Computed values

Compound	Method	Valence band step from InGaP2 to Ca3SnO [eV]	Conduction band step from InGaP2 to Ca3SnO [eV]
Ca3SnO(110) deposited on InGaP2(100) [zincblende (110)]	r2SCAN+rVV10 with HSE06 band edges	0.63	-0.91